Calculated properties

compound; symmetry; system; functional; electron affinity [eV]
Cu2CdSnO4; C2/m; (010) surface, 6.5 Å film; PBEsol; 4.7